DFT results

With RPBE+D3(BJ), we obtain for a sheet of InTe (indium(II) telluride) (double layer, interlayer rotation 180°, Te at the In top site) an electron affinity of 3.98 eV.

Calculations on a sheet of WS2 with DFT (LDA) yield an electron affinity of 3.95 eV.

Calculations on a sheet of Sb$_{2}$SnTe$_{4}$ with rVV10 yield an electron affinity of 4.48 eV.

With BLYP, we obtain for a sheet of WSeTe (two layers, parallel, Te over Se) (remark: doubtful) an electron affinity of 4.35 eV.

Calculations on a sheet of Sc$_{2}$SeTe$_{2}$ with PBE+D3(BJ) (remark: doubtful) yield an electron affinity of 4.74 eV.

With PBE+D3, we obtain for a sheet of GaSSbSe$_{2}$ (remark: doubtful) an electron affinity of 4.82 eV.

Calculations on a sheet of HfSe$_{2}$ (hafnium(IV) selenide) (double layer, interlayer rotation 180°, Se at the Hf top site) with DFT-PBE (remark: doubtful) yield an electron affinity of 5.04 eV.

With DFT (r2SCAN), we obtain for a sheet of BiSbSe$_{3}$ (bilayer, one layer rotated by 180°, Se directly above Se) (remark: doubtful) an electron affinity of 4.97 eV.

With rev-vdW-DF2, we obtain for a sheet of MoSeTe (two layers, turned 180°, Te over Mo) (remark: doubtful) an electron affinity of 5.08 eV.

With DFT (r2SCAN), we obtain for a sheet of WSe$_{2}$ (tungsten(IV) selenide) an electron affinity of 3.55 eV.

Calculations on a sheet of ordered In$_{0.5}$Ga$_{0.5}$S (bilayer, one layer rotated by 180°, S directly above S) with PBE+D3(BJ) (remark: doubtful) yield an electron affinity of 4.79 eV.

Calculations on a sheet of ordered In$_{0.5}$Ga$_{0.5}$S$_{0.5}$Se$_{0.5}$ with revPBE+D3(BJ) yield an electron affinity of 4.32 eV.

With DFT (LDA), we obtain for a sheet of MoTe2 (two layers, parallel, Te over a hollow) (remark: doubtful) an electron affinity of 4.03 eV.

Calculations on a sheet of BiS$_{4}$SbSn (two monolayers stacked with a 180° twist, sulfur above deeper-lying sulfur) with rev-vdW-DF2 (remark: doubtful) yield an electron affinity of 5.33 eV.

With DFT-PBE, we obtain for a sheet of BrGeI (double layer, interlayer rotation 180°, I at the Ge top site) (remark: doubtful) an electron affinity of 4.48 eV.

With DFT (LDA), we obtain for a sheet of Bi$_{2}$S$_{3}$ (bismuth sulphide) (parallel-stacked bilayer with S directly above non-interfacial S) an electron affinity of 5.64 eV.

Calculations on a sheet of BiSbSnTe$_{4}$ (bilayer, 0° twist, Te atop Sb) with DFT-PBEsol (remark: doubtful) yield an electron affinity of 4.37 eV.

Calculations on a sheet of SnSe$_{2}$ (stannic selenide) (bilayer, 0° twist, Se atop Sn) with PBE+D3(BJ) yield an electron affinity of 5.45 eV.

Calculations on a sheet of BiSbTe$_{3}$ with PBE+D3(BJ) (remark: doubtful) yield an electron affinity of 4.20 eV.

With HSE03, we obtain for a sheet of SnZnSe2 (two layers, parallel, Se over a hollow) (remark: doubtful) an electron affinity of 5.62 eV.

Calculations on a sheet of PtS2 with DFT (r2SCAN) yield an electron affinity of 4.64 eV.

Calculations on a sheet of BiSbSe$_{2}$Te (bilayer, 0° twist, Se atop Bi) with DFT (LDA) yield an electron affinity of 4.82 eV.

With PBE+D3(BJ), we obtain for a sheet of GaS (gallium monosulfide) (parallel-stacked bilayer with S in the hollow position) an electron affinity of 3.89 eV.

With PBE+D3(BJ), we obtain for a sheet of CdCl$_{2}$ (cadmium dichloride) (two monolayers stacked with a 180° twist, chlorine above deeper-lying chlorine) an electron affinity of 4.20 eV.